Computed values

Compound & Space group & Case & Method & Refractive index at 589 nm including excitonic effects \\
\hline
PbBiO2F & P21/m & -0.75% uniaxial strain along [001] & HSE06+BSE & 2.425 \\